We ran r2SCAN + Landauer transport on the O atom occupying a grain-boundary interstice in hcp Ru, asymmetric 86° boundary, (8 9̄ 1 5)/(4 3̄ 1̄ 1̄5) (site no. 89 of 143 in order of increasing energy from a machine-learning potential, 0.97 solutes per nm²) (remark: this method missed its lab check on pure metals' clean boundaries; may depend on the cell's size) and found that its solute-induced increase in specific grain boundary resistance is 0.060 fΩ m², its specific resistance (resistance × area) is 0.874 fΩ m², its mean electron reflection probability for incidence from the (8 9̄ 1 5) grain is 56.1 %, its mean electron reflection probability for incidence from the (4 3̄ 1̄ 1̄5) grain is 61.7 % and its specific Landauer conductance (per unit area) is 0.6740 ×10¹⁵ S/m². We ran LAK on r2SCAN geometries on a Ga atom (neighbours O at 1.78, 1.83, 1.84 and 1.87 Å; nearest metal Ga at 3.00 Å; 4.94 Å from the defect) at an O vacancy holding one H (charge 0; as H on metal; the missing O was bonded to 2 Ga and 2 Zn; nearest metals Zn at 1.9 Å, Ga at 2.1 Å, Ga at 2.1 Å, Zn at 2.3 Å and Zn at 3.2 Å) in amorphous Ga-Zn oxide (Ga:Zn = 1:1) (remark: not checked against measurements; a learned potential made the glass; the isotropic part lacks core polarization; this form is never the stable one in HSE06) and found that its isotropic component of the ⁶⁹Ga hyperfine coupling tensor is -37.5 MHz, its smallest-magnitude principal component of the ⁶⁹Ga HFC tensor is -36.3 MHz, its intermediate-magnitude principal component of the gallium-69 hyperfine interaction is -37.3 MHz and its principal value of A(⁶⁹Ga) with the largest magnitude is -38.9 MHz. When the reaction HfCl4 → HfCl3* + Cl* at a full inhibitor layer of (dimethylamino)trimethylsilane (bound by SiMe3(NMe2) + H* → SiC3H9* + C2H7N; 2.5 per nm²), less one molecule per cell, on non-crystalline HfO₂ with 6.7 surface OH groups per square nanometer (surface cell area 1.19 nm², p = 10 Pa) is calculated with transition-state theory on rev-vdW-DF2//r2SCAN+rVV10 (remark: not checked against measurements; an unconfirmed saddle; in the adsorbed product the ligand only bridges to the surface; one patch of a glass that a learned potential made; the product can fall back, so it assumes a further step that takes 1 s; with estimated vibrations), the base-10 logarithm of the per-site net rate in s⁻¹ at 150 °C, assuming no competing reactions is -3.9, the base-10 logarithm of the per-site net rate in s⁻¹ at 250 °C, assuming no competing reactions is -3.0 and the base-10 logarithm of the per-site net rate in s⁻¹ at 350 °C, assuming no competing reactions is -2.4. We ran B2GP-PLYP-D3(BJ)//ωB97X-D3(BJ) on gaseous Zn(OH)(dmap) (name: (1-dimethylamino-2-propoxo)(hydroxo)zinc) (remark: not checked against measurements) and found that its ionization energy without geometry relaxation is 8.97 eV and its IP_ad (cation rearranges during geometry optimization) is 7.98 eV. When the dissociation of YI₂(OH)⁻ into YI(OH) and I⁻ in the gas phase is calculated with ωB97M-V//ωB97X-D3(BJ) (remark: not checked against measurements), the energy of dissociation at 0 K is 2.19 eV. When monoclinic (P21/c) Hf0.5Zr0.5O2 with Zn on 3.12% of the cation sites and compensating vacancies on 1.56% of the O sites (stress-free, one quasi-random Zr16Hf15ZnO63 cell) is calculated with r2SCAN+rVV10, the density (ρ) is 7.804 g/cm3 and the effective polar phonon frequency is 346 1/cm. We ran r2SCAN with half a core hole on an O atom (of a hydroxyl; neighbours Ga at 1.88 Å (which has 4 O), Zn at 1.93 Å (4 O); H at 1.005 Å; 1.0 Å from the defect) at interstitial H (charge +1; as a hydroxyl; nearest metals Ga at 2.5 Å, Zn at 2.5 Å, Zn at 2.9 Å, In at 3.1 Å and In at 3.4 Å) in amorphous InGaZnO4 of low density (5.24 g/cm³) (1 eV broadening, energy scale calibrated to ZnO's measured peak) (remark: such values missed their lab check; a learned potential made the glass) and found that its E_onset (O K-edge, σ = 0.25 Mb) is 534.16 eV, its absorption-weighted mean photon energy ⟨E⟩ at the O K edge from 528 to 548 eV is 540.39 eV, its energy of the 1st of 2 peaks in the oxygen K-edge X-ray absorption spectrum is 536.8 eV and its O K-edge NEXAFS peak energy (2nd peak out of 2) is 541.0 eV. We ran DD-r2SCAN on F at the O position complexed with a vacant Mg site in rock-salt magnesium oxide (lowest-energy configuration for each charge state) (remark: not checked against measurements) and found that its relaxation volume of the defect with charge +1, electron chemical potential at the VBM is 3.1 Å³ and its ΔV_rel (q = +1, EF = EC) is 13.5 Å³. We ran DFT-r2SCAN on a Ga atom (neighbours O at 1.83, 1.87, 1.90 and 1.91 Å; nearest metal Ga at 2.91 Å; 1.85 Å from the defect) at an O vacancy (charge +1; the missing O was bonded to 3 Ga; nearest metals Ga at 1.7 Å, Ga at 1.9 Å, Ga at 2.1 Å, Ga at 2.8 Å and Zn at 3.1 Å) in amorphous gallium-zinc oxide (5:1 Ga:Zn) (remark: not checked against measurements; a learned potential made the glass; this method's Ga and In couplings were 30 to 70% too small in two measured radicals; the isotropic part lacks core polarization; this form is never the stable one in HSE06) and found that its isotropic component of the ⁶⁹Ga hyperfine coupling tensor is 221 MHz, its smallest-magnitude principal component of the ⁶⁹Ga HFC tensor is 200 MHz, its intermediate-magnitude principal component of the gallium-69 hyperfine interaction is 203 MHz and its principal value of A(⁶⁹Ga) with the largest magnitude is 260 MHz. We ran scalar-relativistic ωB97M-V on an isolated system of one neutral copper atom and one neutral mercury atom (lowest electronic state found, head-on collision, vs. center-of-mass energy) (remark: not checked against measurements) and found that its minimum internuclear distance at a collision energy of 1 eV is 2.052 Å, its minimum internuclear distance at a collision energy of 3 eV is 1.887 Å, its minimum internuclear distance at a collision energy of 10 eV is 1.654 Å, its minimum internuclear distance at a collision energy of 30 eV is 1.415 Å, its minimum internuclear distance at a collision energy of 100 eV is 1.143 Å and its minimum internuclear distance at a collision energy of 300 eV is 0.897 Å. When gaseous BMe2(O2CH) (name: (formato)dimethylborane) is calculated with PBE0-D3(BJ)//ωB97X-D3(BJ) (remark: not checked against measurements), the ionization energy without geometry relaxation is 10.83 eV and the first adiabatic ionization energy is 9.66 eV. We ran a collision-limit estimate on ωB97M-V//PBE0-D3(BJ) on the gas-phase reaction BeEt2 → BeEt + Et (remark: not checked against measurements) and found that its upper bound on log10(k∞/s⁻¹) at 200 °C is -22.0, its upper bound on log10(k∞/s⁻¹) at 300 °C is -14.7 and its upper bound on log10(k∞/s⁻¹) at 400 °C is -9.7. We ran HSE06 ΔSCF on r2SCAN+rVV10 geometries on a C atom (in C3H9O3Si; bonded to 3 H and Si; one of 2 alike) of the adsorbed product of the step O-SiMe3* + O3 → O-SiMe2(CH2-OOOH)* (earlier: SiMe3(NMe2) binds at O-H and loses NMe2 as HNMe2) on α-cristobalite SiO₂(101) slab with single (Q3) silanols at a coverage of 4.9 nm⁻² (surface coverage 0.61 nm⁻²) (remark: not checked against measurements; the product may have lower forms) and found that its XPS chemical shift of C 1s with respect to C bonded to 3 H and one Si in gaseous (dimethylamino)trimethylsilane is 0.00 eV. When a C atom (in C9H24HfN3; bonded to 3 H and C; one of 3 alike) of the adsorbed product of the step Si-H* + Hf(NEtMe)4 → Si-Hf(NEtMe)3* + HNEtMe on Si(111), with one H on each top Si atom (coverage 0.87 per nm²) is calculated with PBEsol ΔSCF on r2SCAN+rVV10 geometries (remark: not checked against measurements; the product may have lower forms), the C 1s CLS (ref.: C bonded to 3 H and 1 C in gaseous Hf(NMeEt)4) is -0.31 eV. We ran HSE06 on r2SCAN+rVV10 geometries on the zinc blende phase of Ga₀.₇₅Sc₀.₂₅N with 2.08% of the cations and 2.08% of the N atoms removed to form compensating vacancies (σ = 0, single SQS configuration, Ga₃₅Sc₁₂N₄₇) (remark: not checked against measurements) and found that its ΔE relative to wurtzite is 68.8 meV per formula unit. When the etch step (*Ge)2(*GeCl)GeCl → the surface without it + GeCl2(g) (GeCl2 leaving, with its neighbour's Cl) on Ge(100) 2×1 with both atoms of every dimer bearing one Cl (1.28 nm² surface cell) is calculated with rev-vdW-DF2//r2SCAN+rVV10 (remark: r2SCAN+rVV10 missed its lab check on barriers; a lower path may exist; for the first to leave a perfect terrace; the products lie above the transition state; the saddle covers only part of the step), the ΔE‡ is 1.76 eV and the Ea,overall (largest rise from any state to a later one, incl. desorption) is 2.65 eV. We ran DFT-r2SCAN on polar orthorhombic (Pca21) ZrO2 with Ce on 12.5% of the cation sites ((001) film at -2% biaxial strain, one quasi-random Zr28Ce4O64 cell, single domain, axis 1 the long one and 3 along the polarization as counted from fluorite) (remark: not checked against measurements) and found that its d33,f (clamped film, out-of-plane) is -2.00 pm/V. We ran r2SCAN-D4//ωB97X-D3(BJ) on the gas-phase dissociative ionization e⁻ + RhCp(CO) → Rh(CO) + Cp⁺ + 2 e⁻ (remark: not checked against measurements; a ground state's spin is unsure) and found that its thermochemical threshold Eth(0 K) is 11.22 eV. When CH₂C(O)CC(C)O* + O* → CHC(O)CC(C)O* + OH* on Mo(321) is calculated with harmonic transition-state theory on rev-vdW-DF2 (remark: this method missed its lab check on barriers), the log10 of the forward rate constant in s⁻¹ at 200 °C, per site at unit coverages is 1.7, the log10 of the forward rate constant in s⁻¹ at 300 °C, per site at unit coverages is 3.7, the log10 of the forward rate constant in s⁻¹ at 400 °C, per site at unit coverages is 5.1 and the 300 °C reverse rate constant per site at unit coverages, log10(k/s⁻¹) is 5.1. When layered hexagonal (held flat) Al0.75Sc0.25N with Zr on 18.8% of the cation sites and compensating vacancies on 6.25% of the cation sites (stress-free, one quasi-random Al24Sc12Zr9N48 cell) is calculated with HSE06 on r2SCAN+rVV10 geometries (remark: this method missed its lab check), the calculated energy gap (counting any defect levels) is 2.43 eV. When an I interstitial in rhodium metal (Fm3̄m) (P_HI = P_H₂ = 1 bar, solid solution only, compounds not considered) is calculated with PBEsol on rescaled r2SCAN geometries (remark: not checked against measurements; the small cell strains the interstitial, raising its energy), the log10 of the iodine solubility (atoms per host atom) at 100 °C is -123.3, the log10 of the iodine solubility (atoms per host atom) at 400 °C is -70.6 and the log10 of the iodine solubility (atoms per host atom) at 800 °C is -46.0. When indium antimonide (F4̄3m) (under [110] uniaxial tensile stress) is calculated with DFT-r2SCAN (remark: not checked against measurements), the nominal tensile strain at the stress maximum is 22.5 %. When titanium trialuminide (I4/mmm) (Al-rich by 0.2 at.%, D0_22 phase) is calculated with RPBE + transition-state theory with r2SCAN vibrations (remark: the same calculation in r2SCAN missed its lab check on diffusion in compounds), the Arrhenius activation energy of the basal-plane mass-transport diffusion coefficient of Al (not the tracer coefficient) at 300 °C is 2.82 eV, the log10 D of Al (D in cm²/s, net transport, not tracer) at 100 °C, perpendicular to the c axis is -39.7, the log10 D of Al (D in cm²/s, net transport, not tracer) at 300 °C, perpendicular to the c axis is -26.4 and the log10 D of Al (D in cm²/s, net transport, not tracer) at 400 °C, perpendicular to the c axis is -22.7. We ran r2SCAN+rVV10 on Sc-substituted GaN in the layered hexagonal phase, kept flat, with Sc at 25% cation-site occupancy (epitaxial constraint: wurtzite-phase (0001), biaxial strain +3%, single quasirandom configuration, Ga₃₆Sc₁₂N₄₈) and found that its average Bader charge of Ga is 1.69 e, its average Bader charge of Sc is 1.89 e and its average Bader charge of N is -1.74 e. We ran ωB97M-V//ωB97X-D3(BJ) on the gas-phase dissociative ionization e⁻ + SnCl2(OiPr) → SnCl2 + OiPr⁺ (rearranged) + 2 e⁻ (remark: not checked against measurements) and found that its thermochemical threshold Eth(0 K) is 6.95 eV. We ran r2SCAN+rVV10 on trisilylamine adsorbed on fluorinated α-Al2O3(0001), with 15.3 bridging F per nm² (coverage 0.73 per nm², intact) (remark: not checked against measurements) and found that its binding energy to the surface (negative if bound) is -0.39 eV. We ran r2SCAN with HSE06 band edges on a Mo interstitial in zinc-blende boron arsenide (remark: a lower state may be missing) and found that its lowest value of q among the stable charge states is 0.00 e. When the Σ25 (534)[11-2] symmetric tilt grain boundary in fcc Cu is calculated with DFT-r2SCAN, the minimum Cu-Cu distance is 2.35 Å. When the first transition state in the aqueous cleavage of the Si-C bond of Si(OH)3-C≡CH (a cluster model of a low-k film, as made or after a plasma) by F⁻ (3 further explicit waters, etchant at 1 mol/L, associative path; at this point: Si-F forms) is calculated with B3LYP-D4/C-PCM, the d(Si–C) for the bond to the leaving group is 1.868 Å, the imaginary frequency magnitude is 162 1/cm, the d(Si–F) of the forming bond is 2.196 Å and the angle between the forming bond and the leaving-group bond is 177 deg. When rutile TiO2 with 1 Y for Ti and 1 interstitial H in 8 formula units (lowest arrangement found, stress-free, space group P1, the ideal rutile cell's axes a ≤ b) is calculated with r2SCAN+rVV10 (remark: this method missed its lab check; the cell is polar, so this may be a frozen ferroelectric's response; undoped rutile TiO2 comes out much too soft), the soft-mode frequency along the a axis is 181 1/cm, the b-axis soft-mode frequency is 181 1/cm, the soft-mode frequency (E ∥ c) is 108 1/cm, the fraction of the a-axis ionic permittivity due to the soft mode is 0.57, the soft-mode dielectric strength normalised to the sum over all polar phonons (E ∥ b) is 0.54 and the soft-mode dielectric strength normalised to the sum over all polar phonons (E ∥ c) is 0.26. We ran r2SCAN+rVV10 on the reaction (O)2GaMe* + H2O → (O)2Ga(OH)* + CH4 (co-reactant's ligand exchange; following O-H* + GaMe3 → O-GaMe2* + CH4 and then O-H* + O-GaMe2* → (O)2GaMe* + CH4; the grafted Ga is bonded to two O and two OH of the surface) on hydroxylated β-Ga2O3(010), with 5.8 terminal OH and 5.8 bridging OH per nm² (1.37 nm² cell) and found that its length of the newly formed Ga-O bond in the product is 1.83 Å and its length of the newly formed H-O bond in the product is 0.96 Å. When an In atom (neighbours O at 2.08, 2.09, 2.11, 2.28 and 2.31 Å; nearest metal Ga at 3.06 Å; 3.32 Å from the defect) at interstitial H (charge 0; as H on metal; nearest metals Zn at 1.7 Å, Zn at 2.8 Å, Ga at 2.9 Å, In at 3.2 Å and In at 3.3 Å) in amorphous In-Ga-Zn-O (In:Ga:Zn = 2:1:2) is calculated with LAK on r2SCAN geometries (remark: a learned potential made the glass; the structure isn't a minimum in HSE06; this form is never the stable one in HSE06), the site-projected s spin magnetisation (PAW sphere) is -0.001 electrons, the atomic p spin population (PAW sphere) is -0.001 electrons and the on-site d spin population (PAW sphere) is 0.000 electrons.